## trigonal Sr2CaO3 in P-3m1, #164
GGA-PBE results
elastic stiffness coefficient c13: 50.79 GPa
elastic stiffness coefficient c33: 171.8 GPa
elastic stiffness coefficient c44: 60.88 GPa
Poisson's ratio (Hill): 0.231
longitudinal wave velocity of the polycrystalline aggregate: 6.176 km/s
polycrystalline shear wave velocity: 3.652 km/s

## hexagonal tantalum nitride in P63mc, #186
r²SCAN results
elastic stiffness coefficient c13: 215.0 GPa
elastic stiffness coefficient c33: 549.1 GPa
elastic stiffness coefficient c44: 57.32 GPa
Poisson's ratio (Hill): 0.364
longitudinal wave velocity of the polycrystalline aggregate: 5.427 km/s
polycrystalline shear wave velocity: 2.513 km/s

## tetragonal TaNbRu2 in P4/mmm, #123
GGA-PBE results
elastic stiffness coefficient c13: 177.5 GPa
elastic stiffness coefficient c33: 334.4 GPa
elastic stiffness coefficient c44: 73.49 GPa
Drude ħω_p (rms average over x, y and z): 5.590 eV
free-carrier plasma energy in the ab plane: 5.666 eV
free-carrier plasma energy in the c direction: 5.435 eV

## ZnBeSeTe in P3m1
GGA-PBE results
elastic stiffness coefficient c13: 26.04 GPa
elastic stiffness coefficient c33: 126.7 GPa
elastic stiffness coefficient c44: 26.71 GPa
Poisson's ratio (Hill): 0.257
longitudinal wave velocity of the polycrystalline aggregate: 4.439 km/s
polycrystalline shear wave velocity: 2.539 km/s

## rhombohedral ReSSe in R3m, #160
rev-vdW-DF2 results
elastic stiffness coefficient c13: 32.42 GPa
elastic stiffness coefficient c33: 53.57 GPa
elastic stiffness coefficient c44: 12.43 GPa

## TiMoRu2 in P4/mmm
GGA-PBEsol results
elastic stiffness coefficient c13: 212.4 GPa
elastic stiffness coefficient c33: 364.3 GPa
elastic stiffness coefficient c44: 118.5 GPa
Poisson's ratio (Hill): 0.318
longitudinal wave velocity of the polycrystalline aggregate: 6.415 km/s
polycrystalline shear wave velocity: 3.317 km/s

## trigonal germanium diselenide in P-3m1, #164
DFT-LDA results
elastic stiffness coefficient c13: 36.23 GPa
elastic stiffness coefficient c33: 30.39 GPa
elastic stiffness coefficient c44: 11.07 GPa
Poisson's ratio (Hill): 0.323

## tetragonal WRu in P4/mmm, #123
GGA-PBEsol results
elastic stiffness coefficient c13: 256.7 GPa
elastic stiffness coefficient c33: 473.9 GPa
elastic stiffness coefficient c44: 176.2 GPa
Poisson's ratio (Hill): 0.307
longitudinal wave velocity of the polycrystalline aggregate: 5.675 km/s
polycrystalline shear wave velocity: 2.993 km/s